crystal & symmetry & functional & result \\
\hline
FeIr2Ni & I-4m2 & SevenNet-l3i5 (machine-learned potential) & G_Hill 82.46 GPa; aggregate Young's modulus Y (VRH) 226.9 GPa; elastic stiffness constant C11 326.1 GPa; elastic stiffness constant C12 290.3 GPa; elastic stiffness constant C13 260.5 GPa; elastic stiffness constant C33 507.1 GPa \\
Ta6CN2 & P-3m1 & PBEsol & N(E) within ~0.4 eV of EF 0.377 states/eV per atom \\